With rev-vdW-DF2, we obtain for CH3CH2CH2CH2 adsorbed on W(110) a shortest bond from adsorbate C to surface W of 2.26 Å, a shortest bond from adsorbate H to surface W of 2.00 Å, a longest C-H bond length within the adsorbate of 1.18 Å and a longest C-C bond length within the adsorbate of 1.53 Å.